Cs2PoI6 in Fm-3m
functional: optB88-vdW
calculated smallest direct gap: 1.787 eV

Sc4CoPt2Pd in R-3m
functional: mBEEF
density of states within about 0.2 eV of the Fermi level: 0.579 states/eV per atom

ordered In0.5Al1.5NAs in Cm, no. 8, at p = 3 GPa
functional: r²SCAN
lattice constant a: 12.62 Å
lattice constant b: 3.706 Å
lattice constant c: 6.221 Å
density: 4.695 g/cm³
mean distance to the nearest neighbour: 2.052 Å

K4CdZnSn2 in C2/m, C2/m order with 33% unlike pairs
functional: GGA-PBEsol
volume: 35.5 Å³/atom